## SnSi3Ge4 in Fmm2
GFN1-xTB (tight binding) results
energy of mixing from SnGe and SiGe in the Pmma structure: -5.580 meV/atom